Calculated properties

PBEsol gives perovskite CaTiO3 with 1 In for Ti and 1 interstitial H in 8 formula units (lowest arrangement found, stress-free, space group P1, pseudocubic axes a ≤ b ≤ c, single domain at 0 K and fixed strain) (remark: the same calculation in r2SCAN+rVV10 missed its lab check; the cell is polar, so this may be a frozen ferroelectric's response; r2SCAN+rVV10 overestimates undoped CaTiO3's permittivity) a lowest principal static k-value of 44.6, a middle eigenvalue of the static dielectric tensor of 68.3 and a static dielectric constant ε<sub>s</sub> (largest principal component) of 178.

HSE06 predicts that interstitial O near the interface of SiO<sub>2</sub> with the polar 4H-SiC faces, (0001) and (000-1) (0.6 Å into the amorphous SiO2 from interface 2, the C face, (000-1), of 4H-SiC against SiO2, bonded to 1 C + 2 Si at charge +2, bonded to 2 Si at charge -2) (remark: one site in one model; a metastable level; this method missed its lab check) has an E(-1/-2) − E<sub>V</sub>, with E<sub>V</sub> of amorphous SiO<sub>2</sub> of 5.03 eV and an E<sub>c</sub> − E(-1/-2), amorphous SiO<sub>2</sub> of 2.44 eV.